Calculated properties

With r²SCAN+D3(BJ), we obtain for Sb4Te3 (R-3m) (-2.25% biaxial strain in the (0001) plane) a (0001) out-of-plane strain of 3.208 %.
With rMS-RPBEl, we obtain for AlGa2Fe5 (I4/mmm) (spins ferromagnetic) (remark: doubtful: it relaxed to a cell whose proportions differ from the given one's by over 8%) a formation energy per atom of -0.16 eV per atom.